Calculated properties

S at the Σ5 (001) twist boundary in body-centred cubic Mo, most stable site, one solute atom per 0.99 nm² by DFT (r2SCAN) -> shortest S–Mo interatomic distance involving the solute 2.33 Å, Bader charge of solute S -1.25 e, S solute Voronoi volume 12.5 Å^3
IrIn₃ (Pnma), r2SCAN structure, axes c < a < b by DFT-PBEsol -> ρλ along the a axis at constant λ 21.6 ×10⁻¹⁶ Ω m², b-axis ρ₀λ figure of merit in the constant-mean-free-path approximation 20.6 ×10⁻¹⁶ Ω m², c-axis ρ₀λ figure of merit in the constant-mean-free-path approximation 20.2 ×10⁻¹⁶ Ω m², resistivity-mean free path product ρλ in the constant-λ approximation (from the orientationally averaged conductivity) 20.8 ×10⁻¹⁶ Ω m²
isolated neutral O–S diatomic system, lowest electronic state found, relative to the separate atoms by scalar-relativistic MP2 (remark: not checked against measurements) -> pair interaction energy at an interatomic distance of 0.1 Å 9595.0 eV, pair interaction energy at an interatomic distance of 0.125 Å 6741.4 eV, pair interaction energy at an interatomic distance of 0.15 Å 4987.9 eV, pair interaction energy at an interatomic distance of 0.2 Å 2990.7 eV, pair interaction energy at an interatomic distance of 0.25 Å 1903.8 eV, pair interaction energy at an interatomic distance of 0.3 Å 1259.5 eV
GaSb, gallium-site magnesium, charge -1 by DFT (r2SCAN) -> d_Mg–Sb (4 nearest Sb) 2.74 Å, longitudinal force constant ΦL(Mg–Sb) for the 4 Sb atoms nearest to Mg 4.6 eV/Å²
2H-WS2 (P63/mmc), interstitial Au by r2SCAN+rVV10 with HSE06 band edges (remark: a lower state may be missing; a charge may not be stable; such peaks were too low in GaN) -> free-to-bound emission peak (radiative hole capture, initial q = 0) 0.97 eV
amorphous HfO₂ film surface with an areal OH density of 6.7/nm², inhibitor layer of bis(dimethylamino)dimethylsilane (bound by SiMe2(NMe2)2 + H* → SiC4H12N* + C2H7N), 1.19 nm² cell by r2SCAN+rVV10 (remark: this method missed its lab check on layers' densities and losses; one patch of a glass that a learned potential made; sensitive to the site; the full layer is bonded otherwise than a lone molecule) -> reaction energy per added molecule from 0.8 to 1.7 per nm² -1.28 eV, reaction energy per added molecule from 1.7 to 2.5 per nm² -0.66 eV
gas-phase reaction HiPr-amd → CH3CH(CH3)NC(CH3)NC(CH3)CH3 + H2, HiPr-amd: N,N'-diisopropylacetamidine by ωB97M-V//PBE0-D3(BJ) in PySCF (remark: this method missed its lab check on main-group barriers) -> activation enthalpy at 298 K (one step) 229.2 kJ/mol
bare copper(111), reaction RuO4 → RuO3* + O* at a full inhibitor layer of CF3COOH (bound by CF3COOH → C2O2F3* + ½ H2; 6.1 per nm²), less one molecule per cell,, 1.48 nm² cell, gas at 10 Pa by transition-state theory on r2SCAN+rVV10 (remark: not checked against measurements; the inhibitors move aside, over an unknown barrier; with estimated vibrations) -> activation energy for reaction out of the adsorbed state from the Arrhenius equation at 250 °C 1.04 eV, log10 of the pre-exponential factor for the reaction from the adsorbed state in s⁻¹ at 250 °C 13.2, log10 of the first-order rate constant for reaction of the adsorbed species, in s⁻¹, at 250 °C 3.2, log10 of the reverse rate constant in s⁻¹ at 250 °C 9.0, log10 of the forward turnover frequency in s⁻¹ at 250 °C, neglecting the reverse reaction 3.1